DFT results

Compound & Space group & Functional & Remark & Mixing enthalpy with respect to P3m1 InSnSb and P3m1 InPbSb [meV per atom] \\
\hline
rhombohedral In3SnPb2Sb3 (indium tin lead antimonide) & R3 & LDA & doubtful: it includes the strain energy of another functional's geometry & 1.150 \\